[DD-PBE0 on HSE06 geometries] wurtzite GaN (space group P6_3mc, no. 186), Mg–Mn complex (Mg_Ga–Mn_Ga), -1 charge state, spin-2, near-Cs symmetry: total spin-up minus spin-down population of the Ga atoms = 0.11 electrons, total spin-up minus spin-down population of the Mg atoms = 0.00 electrons, total spin-up minus spin-down population of the Mn atoms = 3.76 electrons, total spin-up minus spin-down population of the N atoms = 0.13 electrons